Calculated properties

| Compound | System | Theory | Remark | Result |
|---|---|---|---|---|
| polar orthorhombic (Pca2_1) HfO2, Sr on 3.12% of cation sites, compensating O vacancies on 1.56% of O sites, uncompensated O vacancies on 3.12% of O sites | zero stress, one Hf31SrO61 special quasirandom structure (SQS) | PBEsol | not checked against measurements | direction-averaged clamped-strain static permittivity 22.7; tr(ε_∞)/3 5.48; ε_aa(0) at fixed strain, a being the long axis 20.4; ε_22^S (static) 24.2; ε_33^S (static, polar axis c) 23.6 |
| tetragonal (P42/nmc) ZrO2 with Gd on 12.5% of the cation sites and compensating vacancies on 3.12% of the O sites | clamped to the polar phase's (001) plane at +2% biaxial strain, in its own lowest orientation, one quasi-random Zr28Gd4O62 cell | LDA | the same calculation in r2SCAN+rVV10 missed its lab check; the tetragonal cell is distorted, and is tetragonal only on average | direction-averaged clamped-strain static permittivity 26.6; static κ normal to the film at fixed strain, in-plane fourfold axis 29.1; lowest principal clamped static permittivity ε^S 21.3; intermediate principal static dielectric constant (strain-clamped) 27.5; highest principal component of the static clamped-strain permittivity 31.1 |
| RP-phase Sr4Ti3O10 with 2 Zr_Ti per 2 f.u. | most stable ordering found, relaxed to zero stress, space group P21/c, a ≤ b in the undistorted Ruddlesden-Popper cell, single domain at 0 K, clamped lattice | r2SCAN+rVV10 with PBEsol's Born charges and ε∞ | this method missed its lab check; the Ruddlesden-Popper cell can't hold tilts that may lower it; functionals disagree over twofold along one direction | isotropic average of the static dielectric tensor 139; static k-value in the a direction 195; total (electronic + ionic) dielectric constant along b 195; zero-frequency relative permittivity for E ∥ c 27.4 |
| Er-doped rutile TiO2 with 1 Er replacing Ti and 1 interstitial H per 16 formula units | most stable configuration found, fully relaxed cell, P1 symmetry, parent rutile axes a ≤ b, monodomain response at 0 K and fixed strain | PBEsol | the same calculation in r2SCAN+rVV10 missed its lab check; the rutile cell can't hold a distortion that may lower it; the cell is polar, so this may be a frozen ferroelectric's response; undoped rutile TiO2 comes out much too soft | isotropic average of the static dielectric tensor 248; static k-value in the a direction 180; total (electronic + ionic) dielectric constant along b 238; zero-frequency relative permittivity for E ∥ c 327 |
| monoclinic (P21/c) ZrO2 with Sr on 6.25% of the cation sites and Nb on 12.5% of the cation sites | stress-free, one quasi-random Zr26Nb4Sr2O64 cell | r2SCAN+rVV10 | - | direction-averaged clamped-strain static permittivity 21.7; lowest principal clamped static permittivity ε^S 17.2; intermediate principal static dielectric constant (strain-clamped) 23.2; highest principal component of the static clamped-strain permittivity 24.8 |
| monoclinic (P21/c) HfO2 with Y on 12.5% of the cation sites and compensating vacancies on 3.12% of the O sites | clamped to the polar phase's (001) plane at +2% biaxial strain, in its own lowest orientation, one quasi-random Hf28Y4O62 cell | r2SCAN | not checked against measurements | direction-averaged clamped-strain static permittivity 17.5; static permittivity normal to the film at fixed strain, with its long axis in the film's plane and its twofold axis in the film's plane 19.4; tr(ε_∞)/3 4.41; lowest principal clamped static permittivity ε^S 15.3; intermediate principal static dielectric constant (strain-clamped) 17.7; highest principal component of the static clamped-strain permittivity 19.5 |
| a (111) superlattice of rock-salt MgO and CaO | 2 and 2 cation planes in turn, stress-free, space group R-3m, pseudocubic axes a ≤ b ≤ c, single domain at 0 K and fixed strain | LDA | not checked against measurements; r2SCAN+rVV10 misses the rise in permittivity seen in real (Be,Mg)O films | isotropic average of the static dielectric tensor 13.1; total (electronic + ionic) out-of-plane dielectric constant 13.0; static k-value in the a direction 13.1; total (electronic + ionic) dielectric constant along b 13.1; zero-frequency relative permittivity for E ∥ c 13.1 |
| halite-structure MgO with 1 Al plus 1 Li on the Mg sublattice, 16 formula units per cell | lowest-energy arrangement found, stress-free, space group I4/mmm, pseudocubic axes with a ≤ b ≤ c, single domain at 0 K, clamped strain | r2SCAN+rVV10 with PBEsol's Born charges and ε∞ | this method missed its lab check; r2SCAN+rVV10 misses the rise in permittivity seen in real (Be,Mg)O films | isotropic average of the static dielectric tensor 10.1; static k-value in the a direction 10.1; total (electronic + ionic) dielectric constant along b 10.1; zero-frequency relative permittivity for E ∥ c 10.0 |
| rutile-type TiO2 with 1 Mg and 2 Sb substituted on the Ti sublattice per 16-formula-unit cell | putative ground state (lowest found), stress-free, Fmm2, ideal rutile cell axes a ≤ b, single domain at 0 K, constant-strain (clamped) response | LDA | the same calculation in r2SCAN+rVV10 missed its lab check; the rutile cell can't hold a distortion that may lower it; a very soft mode makes the permittivity uncertain along one axis; functionals disagree on whether it's polar; undoped rutile TiO2 comes out much too soft | isotropic average of the static dielectric tensor 520; static k-value in the a direction 550; total (electronic + ionic) dielectric constant along b 550; zero-frequency relative permittivity for E ∥ c 476 |
| monoclinic (P21/c) HfO2 with Sr on 3.12% of the cation sites and W on 3.12% of the cation sites | stress-free, one quasi-random Hf30SrWO64 cell | HSE06 | - | direction-averaged clamped-strain static permittivity 17.9; lowest principal clamped static permittivity ε^S 14.8; intermediate principal static dielectric constant (strain-clamped) 18.6; highest principal component of the static clamped-strain permittivity 20.4 |
| perovskite-type SrZrO3 co-doped on the Sr sublattice with 1 Bi and 1 Li per 8 formula units | lowest-energy configuration found, zero stress, space group Pm, pseudocubic axes a ≤ b ≤ c, single-domain response at 0 K and constant strain | r2SCAN+rVV10 with PBEsol's Born charges and ε∞ | this method missed its lab check; another form of the cell is lower in this method; the cell is polar, so this may be a frozen ferroelectric's response | isotropic average of the static dielectric tensor 39.0; static k-value in the a direction 34.4; total (electronic + ionic) dielectric constant along b 37.6; zero-frequency relative permittivity for E ∥ c 45.0 |
| HfO2 (polar orthorhombic, No. 29) doped with La and Mo on 12.5% and 6.25% of the cation sites respectively | zero stress, one Hf26La4Mo2O64 special quasirandom structure (SQS) | r2SCAN+rVV10 | - | direction-averaged clamped-strain static permittivity 25.5; ε_aa(0) at fixed strain, a being the long axis 20.5; ε_22^S (static) 28.8; ε_33^S (static, polar axis c) 27.0 |
| La-doped t-HfO2 (P42/nmc, 6.25% cation substitution, 1.56% of O sites vacant for charge compensation, dopants filling successive cation planes normal to the polar-phase c axis) | fully relaxed Hf30La2O63 supercell | PBEsol | the same calculation in r2SCAN+rVV10 missed its lab check; the tetragonal cell is distorted, and is tetragonal only on average; linear only in small fields | direction-averaged clamped-strain static permittivity 35.6; lowest principal clamped static permittivity ε^S 25.9; intermediate principal static dielectric constant (strain-clamped) 30.0; highest principal component of the static clamped-strain permittivity 51.0 |
| anion-doped polar o-ZrO2 with 1.56% of the anion sites occupied by C and 1.56% of the O sites vacant as charge compensation | fully relaxed Zr32CO62 supercell | HSE06 | - | direction-averaged clamped-strain static permittivity 26.8; ε_aa(0) at fixed strain, a being the long axis 21.0; ε_22^S (static) 28.7; ε_33^S (static, polar axis c) 30.7 |
| zinc- and fluorine-doped TiO2 anatase (1 Zn in place of titanium and 2 F in place of oxygen in 16 formula units) | most stable ordering identified (P-4m2), optimized at zero stress, undistorted anatase axes labeled so that a ≤ b, single-domain state at 0 K and fixed strain | r2SCAN+rVV10 with PBEsol's Born charges and ε∞ | this method missed its lab check | isotropic average of the static dielectric tensor 44.2; static k-value in the a direction 53.5; total (electronic + ionic) dielectric constant along b 53.5; zero-frequency relative permittivity for E ∥ c 25.6 |
| perovskite (BaZrO3)_8 containing 1 substitutional Ce at Zr positions | unstressed R-3 cell, pseudocubic setting a ≤ b ≤ c, monodomain, constant strain, 0 K | PBEsol | the same calculation in r2SCAN+rVV10 missed its lab check | isotropic average of the static dielectric tensor 57.2; static k-value in the a direction 57.2; total (electronic + ionic) dielectric constant along b 57.2; zero-frequency relative permittivity for E ∥ c 57.2 |
| monoclinic (P21/c) Hf0.5Zr0.5O2 with Y on 9.38% of the cation sites and V on 9.38% of the cation sites | stress-free, one quasi-random Hf13Zr13Y3V3O64 cell | HSE06 | - | direction-averaged clamped-strain static permittivity 21.4; lowest principal clamped static permittivity ε^S 16.7; intermediate principal static dielectric constant (strain-clamped) 22.3; highest principal component of the static clamped-strain permittivity 25.3 |
| polar orthorhombic (Pca21) Hf0.5Zr0.5O2 with Ti on 12.5% of the cation sites | (001) film at -2% biaxial strain, one quasi-random Hf14Zr14Ti4O64 cell | r2SCAN | not checked against measurements | direction-averaged clamped-strain static permittivity 25.9; out-of-plane static dielectric constant at fixed strain 28.5; tr(ε_∞)/3 5.14; ε_aa(0) at fixed strain, a being the long axis 22.6; ε_22^S (static) 26.8; ε_33^S (static, polar axis c) 28.5 |
| Sr/Hf co-doped BaTiO3 perovskite (1 Sr replacing Ba and 1 Hf replacing Ti per 8 f.u.) | single SQS cell clamped at its stress-free shape and volume, R3m space group, pseudocubic setting with a ≤ b ≤ c, one domain, T = 0 K | PBEsol | the same calculation in r2SCAN+rVV10 missed its lab check; the cell is polar, so this may be a frozen ferroelectric's response | isotropic average of the static dielectric tensor 48.2; static k-value in the a direction 48.2; total (electronic + ionic) dielectric constant along b 48.2; zero-frequency relative permittivity for E ∥ c 48.2 |
| Se-doped monoclinic ZrO2 (P21/c) with Se on 3.12% of anion sites | fully relaxed Zr32O62Se2 supercell | HSE06 | - | direction-averaged clamped-strain static permittivity 21.4; lowest principal clamped static permittivity ε^S 17.7; intermediate principal static dielectric constant (strain-clamped) 21.7; highest principal component of the static clamped-strain permittivity 24.8 |
| perovskite BaZrO3:(Bi,K) with 1 Bi and 1 K on the Ba sublattice, 8 formula units | lowest-energy configuration found, zero stress, space group Pm, pseudocubic axes a ≤ b ≤ c, single-domain response at 0 K and constant strain | r2SCAN+rVV10 with PBEsol's Born charges and ε∞ | this method missed its lab check; the cell is polar, so this may be a frozen ferroelectric's response | isotropic average of the static dielectric tensor 40.0; static k-value in the a direction 41.3; total (electronic + ionic) dielectric constant along b 39.9; zero-frequency relative permittivity for E ∥ c 38.7 |
| ZrO2 in the polar orthorhombic Pca2_1 structure with N substituted on 3.12% and Cl on 3.12% of the anion sites | fully relaxed Zr32O60N2Cl2 supercell | PBEsol | - | direction-averaged clamped-strain static permittivity 27.1; ε_aa(0) at fixed strain, a being the long axis 23.5; ε_22^S (static) 28.8; ε_33^S (static, polar axis c) 28.8 |
| Hf0.25Zr0.75O2:Ba (3.12 cat%) in the monoclinic P21/c phase with compensating V_O on 1.56% of sites | zero stress, one Zr24Hf7BaO63 special quasirandom structure (SQS) | r2SCAN+rVV10 | - | direction-averaged clamped-strain static permittivity 19.5; lowest principal clamped static permittivity ε^S 16.1; intermediate principal static dielectric constant (strain-clamped) 20.8; highest principal component of the static clamped-strain permittivity 21.7 |
| t-HfO2 (space group P42/nmc) with 6.25% of the anion sites occupied by S | fully relaxed Hf32O60S4 supercell | r2SCAN | the same calculation in r2SCAN+rVV10 missed its lab check; the tetragonal cell is distorted, and is tetragonal only on average; linear only in small fields | direction-averaged clamped-strain static permittivity 30.0; lowest principal clamped static permittivity ε^S 20.2; intermediate principal static dielectric constant (strain-clamped) 33.9; highest principal component of the static clamped-strain permittivity 35.9 |